Simulation summary

Co2PdNi in P3m1
functional: OFR2
remark: doubtful: it includes the strain energy of another functional's geometry
formation enthalpy: 0.1 eV/atom

Sn2Te2Se in R-3m
functional: r2SCAN meta-GGA
remark: doubtful: it includes the strain energy of another functional's geometry
formation enthalpy: -0.3 eV/atom

Ga4Al2PAs5 in R3
functional: PET-OMat-S (machine-learned potential)
formation enthalpy: -0.4 eV/atom

Ta2V4FeIr in Pm
functional: HSE06 hybrid DFT
formation enthalpy: -0.2 eV/atom

Rb2HgGeSe4 in I-42m
functional: r2SCAN meta-GGA
formation enthalpy: -0.8 eV/atom

RbSr2TaO5 in Immm
functional: DFT (PBEsol)
formation enthalpy: -2.8 eV/atom

Ni8SnAs2 in P-1
functional: r2SCAN meta-GGA
formation enthalpy: -0.2 eV/atom

Y2Au2Hg3 in C2/m
functional: r2SCAN meta-GGA
formation enthalpy: -0.6 eV/atom

Rb2SnBr2Cl4 in I4/mmm
functional: DFT-LDA
formation enthalpy: -1.6 eV/atom

Al4SnSiSe2 in I-4
functional: r2SCAN meta-GGA
formation enthalpy: -0.3 eV/atom

InAu2Sb in P-6m2
functional: HSE06 hybrid DFT
remark: doubtful: it includes the strain energy of another functional's geometry
formation enthalpy: -0.2 eV/atom

K4H3F in I4/mmm
functional: HSE06 hybrid DFT
formation enthalpy: -0.9 eV/atom

double perovskite La2MnNiO6 in P21/c
functional: r2SCAN meta-GGA
formation enthalpy: -2.8 eV/atom

Ga4NP3 in P3m1
functional: PET-OMat-S (machine-learned potential)
formation enthalpy: -0.3 eV/atom

Hf2Ga2Al in Fdd2
functional: r2SCAN+SOC
remark: doubtful: it includes the strain energy of another functional's geometry
formation enthalpy: -0.6 eV/atom

Hf6Te7Se5 in Pm
functional: rev-vdW-DF2
formation enthalpy: -1.0 eV/atom

Pd7SnPb7 in Pm
functional: DFT (PBEsol)
formation enthalpy: -0.3 eV/atom

PdNi4Cu4 in I4/mmm
functional: r2SCAN+rVV10
remark: doubtful: it includes the strain energy of another functional's geometry
formation enthalpy: 0.0 eV/atom

chromium gallium carbide in R3m
functional: HSE06 hybrid DFT
remark: doubtful: it includes the strain energy of another functional's geometry
formation enthalpy: 0.4 eV/atom

Ta2Nb4VN7 in P-6m2
functional: r2SCAN meta-GGA
formation enthalpy: -1.3 eV/atom

Fr2Li2ZnHgSe4 in C222
functional: r2SCAN meta-GGA
formation enthalpy: -1.2 eV/atom

V3Cr4 in R3m
functional: r2SCAN+rVV10
remark: doubtful: it includes the strain energy of another functional's geometry
formation enthalpy: 0.1 eV/atom

Sn2GeSi in Pm
functional: PET-OMAD-S (machine-learned potential)
formation enthalpy: 0.1 eV/atom

LaNi2SnP in P4/nmm
functional: vdW-DF-cx
remark: doubtful: it includes the strain energy of another functional's geometry
formation enthalpy: -0.8 eV/atom